r²SCAN predicts that an In atom (bonded to 6 O; 3.43 Å from the defect) at interstitial H (charge -1; as a hydroxyl; nearest metals In at 2.6 Å, In at 2.6 Å, In at 2.8 Å, In at 2.9 Å and In at 3.3 Å) in amorphous ternary oxide containing indium and gallium in a mole ratio of 2 to 1 (remark: such values missed their lab check, which had only other elements; a learned potential made the glass; metals trap two of the electrons, and in HSE06 such forms are almost never as stable as charge +1) has a quadrupole coupling C_Q of ¹¹⁵In of 282 MHz and a field-gradient asymmetry η of 0.80.
r²SCAN predicts that an In atom (bonded to 6 O; 3.71 Å from the defect) at interstitial H (charge -1; as a hydroxyl; nearest metals In at 2.2 Å, In at 2.5 Å, Zn at 2.5 Å, In at 2.9 Å and Zn at 3.2 Å) in amorphous ternary oxide containing indium and zinc in a mole ratio of 2 to 1 (remark: such values missed their lab check, which had only other elements; a learned potential made the glass; it may ionize in a larger cell; metals trap two of the electrons, and in HSE06 such forms are almost never as stable as charge +1) has a quadrupole coupling C_Q of ¹¹⁵In of 67 MHz and a field-gradient asymmetry η of 0.88.
r²SCAN predicts that an In atom (bonded to 5 O; 3.70 Å from the defect) at interstitial H (charge -1; as a hydroxyl; nearest metals Ga at 2.5 Å, In at 2.6 Å, In at 2.7 Å, Zn at 2.8 Å and In at 2.8 Å) in a-InGaZnO (In:Ga:Zn = 3:1:1) (remark: such values missed their lab check, which had only other elements; a learned potential made the glass; it may ionize in a larger cell; metals trap two of the electrons, and in HSE06 such forms are almost never as stable as charge +1) has a quadrupole coupling C_Q of ¹¹⁵In of 219 MHz and a field-gradient asymmetry η of 0.54.
LAK on r2SCAN geometries gives an In atom (bonded to 5 O; 2.83 Å from the defect) at interstitial H (charge -1; as a hydroxyl; nearest metals In at 2.6 Å, In at 2.7 Å, In at 2.8 Å, Zn at 3.2 Å and In at 3.2 Å) in a-InGaZnO (In:Ga:Zn = 4:1:1) (remark: such values missed their lab check, which had only other elements; a learned potential made the glass; it may ionize in a larger cell; metals trap two of the electrons, and in HSE06 such forms are almost never as stable as charge +1) a quadrupole coupling C_Q of ¹¹⁵In of 99 MHz.
r2SCAN with semicore states gives an In atom (bonded to 6 O at 2.14 to 2.43 Å) in a-InGaZnO (In:Ga:Zn = 2:3:1) (quenched sample no. 5, free of defects) (remark: such values missed their lab check, which had only other elements; a learned potential made the glass) a quadrupole coupling C_Q of ¹¹⁵In of 229 MHz.
LAK on r2SCAN geometries gives an In atom (with a share of the trapped electrons; neighbours O at 2.15, 2.17, 2.24 and 2.49 Å; nearest metal Zn at 2.72 Å; 3.1 Å from the defect) at interstitial H (charge -1; as a hydroxyl; nearest metals Zn at 2.4 Å, Zn at 2.4 Å, In at 2.6 Å, In at 2.7 Å and Ga at 3.1 Å) in a-InGaZnO (In:Ga:Zn = 5:1:6) (remark: such values missed their lab check, which had only other elements; a learned potential made the glass; it may ionize in a larger cell; metals trap two of the electrons, and in HSE06 such forms are almost never as stable as charge +1) a quadrupole coupling C_Q of ¹¹⁵In of -322 MHz and a field-gradient asymmetry η of 0.71.
LAK on r2SCAN geometries gives an In atom (bonded to 5 O at 2.07 to 2.13 Å) in amorphous ternary oxide containing indium and gallium in a mole ratio of 3 to 1 (quenched sample no. 6, free of defects) (remark: such values missed their lab check, which had only other elements; a learned potential made the glass) a quadrupole coupling C_Q of ¹¹⁵In of 234 MHz.
r²SCAN predicts that an In atom (bonded to 5 O; 2.56 Å from the defect) at an O vacancy with one H 3.9 Å away (charge -1; as H on metal; the missing O was bonded to 2 In and 1 Ga; the metals nearest to the vacant site are In at 1.6 Å, In at 2.0 Å, In at 2.9 Å, In at 3.5 Å and Ga at 3.5 Å) in amorphous InGaZnO4 with a low mass density of 5.24 g cm⁻³ (remark: such values missed their lab check, which had only other elements; a learned potential made the glass; metals trap two of the electrons, and in HSE06 such forms are almost never as stable as charge +1) has a quadrupole coupling C_Q of ¹¹⁵In of 340 MHz and a field-gradient asymmetry η of 0.48.
LAK on r2SCAN geometries predicts that an In atom (bonded to 6 O; 3.68 Å from the defect) at an O vacancy holding one H (charge +1; as H on metal; the missing O was bonded to 1 In and 2 Zn; nearest metals Zn at 1.8 Å, Zn at 1.9 Å, In at 2.0 Å, In at 3.2 Å and In at 3.7 Å) in amorphous In-Zn oxide (In:Zn = 5:1) (remark: such values missed their lab check, which had only other elements; a learned potential made the glass) has a quadrupole coupling C_Q of ¹¹⁵In of -228 MHz.
HSE06 on r2SCAN geometries gives an In atom (with a share of the trapped electrons; neighbours O at 2.18, 2.21, 2.24 and 2.34 Å; nearest metal Zn at 2.72 Å; 3.32 Å from the defect) at interstitial H (charge -1; as a hydroxyl; nearest metals Zn at 2.5 Å, Zn at 2.6 Å, Zn at 2.7 Å, In at 2.9 Å and Zn at 3.2 Å) in amorphous In-Zn oxide (In:Zn = 1:1) (remark: such values missed their lab check, which had only other elements; a learned potential made the glass; it may ionize in a larger cell; metals trap two of the electrons, and in HSE06 such forms are almost never as stable as charge +1) a quadrupole coupling C_Q of ¹¹⁵In of -154 MHz and a field-gradient asymmetry η of 0.76.
HSE06 on r2SCAN geometries predicts that an In atom (bonded to 5 O; 2.92 Å from the defect) at interstitial H (charge -1; as a hydroxyl; nearest metals Zn at 2.4 Å, Zn at 2.5 Å, In at 2.7 Å, In at 2.9 Å and In at 3.0 Å) in a-InGaZnO (In:Ga:Zn = 2:1:2) (remark: such values missed their lab check, which had only other elements; a learned potential made the glass; it may ionize in a larger cell; metals trap two of the electrons, and in HSE06 such forms are almost never as stable as charge +1; includes a lasting rearrangement of the glass) has a quadrupole coupling C_Q of ¹¹⁵In of 298 MHz.
r²SCAN gives an In atom (bonded to 5 O; 3.69 Å from the defect) at an O vacancy holding two H (charge +2; as one H on metal and a hydroxyl; the missing O was bonded to 3 In and 1 Ga; nearest metals In at 2.1 Å, In at 2.2 Å, Ga at 2.4 Å, In at 2.4 Å and Ga at 3.7 Å) in a-InGaZnO (In:Ga:Zn = 3:2:1) (remark: such values missed their lab check, which had only other elements; a learned potential made the glass) a quadrupole coupling C_Q of ¹¹⁵In of 314 MHz and a field-gradient asymmetry η of 0.36.
r2SCAN with semicore states gives an In atom (bonded to 6 O at 2.09 to 2.30 Å) in amorphous ternary oxide containing indium and gallium in a mole ratio of 1 to 2 (quenched sample no. 6, free of defects) (remark: such values missed their lab check, which had only other elements; a learned potential made the glass) a quadrupole coupling C_Q of ¹¹⁵In of 117 MHz.
HSE06 on r2SCAN geometries gives an In atom (bonded to 6 O; 3.91 Å from the defect) at an O vacancy with one H 2.5 Å away (charge -1; as H on metal; the missing O was bonded to 2 In and 1 Ga; the metals nearest to the vacant site are In at 1.4 Å, Ga at 1.6 Å, In at 2.2 Å, In at 3.2 Å and In at 3.5 Å) in a-InGaZnO (In:Ga:Zn = 10:1:1) (remark: such values missed their lab check, which had only other elements; a learned potential made the glass; metals trap two of the electrons, and in HSE06 such forms are almost never as stable as charge +1; the sign means little, as η is near 1) a quadrupole coupling C_Q of ¹¹⁵In of -151 MHz.
LAK on r2SCAN geometries gives an In atom (bonded to 6 O; 3.24 Å from the defect) at interstitial H (charge -1; as a hydroxyl; nearest metals Ga at 2.4 Å, In at 2.5 Å, In at 2.6 Å, Ga at 3.1 Å and In at 3.2 Å) in amorphous ternary oxide containing indium and gallium in a mole ratio of 1 to 1 (remark: such values missed their lab check, which had only other elements; a learned potential made the glass; metals trap two of the electrons, and in HSE06 such forms are almost never as stable as charge +1; includes a lasting rearrangement of the glass) a quadrupole coupling C_Q of ¹¹⁵In of 296 MHz.
LAK on r2SCAN geometries predicts that an In atom (bonded to 5 O; to 6 O without the defect; 2.64 Å from the defect) at an O vacancy (charge +2; the missing O was bonded to 3 In and 1 Zn; nearest metals Zn at 2.1 Å, In at 2.5 Å, In at 2.6 Å, In at 2.8 Å and Zn at 3.1 Å) in a-InGaZnO (In:Ga:Zn = 5:1:3) (remark: such values missed their lab check, which had only other elements; a learned potential made the glass; includes a lasting rearrangement of the glass) has a quadrupole coupling C_Q of ¹¹⁵In of -248 MHz.
HSE06 on r2SCAN geometries gives an In atom (bonded to 4 O and 1 H; to 6 O without the defect; 1.86 Å from the defect) at an O vacancy holding one H (charge -1; as H on metal; the missing O was bonded to 3 In and 1 Zn; nearest metals Zn at 1.7 Å, In at 1.9 Å, In at 2.0 Å, In at 2.4 Å and Ga at 3.7 Å) in amorphous In-Ga-Zn oxide (In:Ga:Zn = 2:1:1) (remark: such values missed their lab check, which had only other elements; a learned potential made the glass; it may ionize in a larger cell; metals trap two of the electrons, and in HSE06 such forms are almost never as stable as charge +1) a quadrupole coupling C_Q of ¹¹⁵In of 173 MHz.
HSE06 on r2SCAN geometries predicts that an In atom (bonded to 6 O and 1 H; to 5 O without the defect; 2.30 Å from the defect) at interstitial H (charge -1; as H on metal; nearest metals Ga at 1.5 Å, In at 2.3 Å, Ga at 2.3 Å, Ga at 3.5 Å and Ga at 3.5 Å) in amorphous ternary oxide containing indium and gallium in a mole ratio of 1 to 5 (remark: such values missed their lab check, which had only other elements; a learned potential made the glass; usually not the lowest form at this charge; includes a lasting rearrangement of the glass) has a quadrupole coupling C_Q of ¹¹⁵In of 354 MHz.